DFT-PBEsol gives Mo1 N2 Ta3 in P-3m1, no. 164 (12% unlike-species pairs, P-3m1 ordering) an enthalpy of formation of -0.75 eV per atom.

vdW-DF2 gives HfPdAg in I4mm (+1% uniaxial strain along [110]) a D(E) averaged from about 0.2 eV below to about 0.2 eV above EF of 0.461 states/eV per atom, a Fermi velocity averaged over the Fermi surface of 4.777 10⁵ m/s, a ΔE vs. the undeformed cell of 1.079 meV/atom and an axial stress under uniaxial loading (tensile positive) of 1.735 GPa.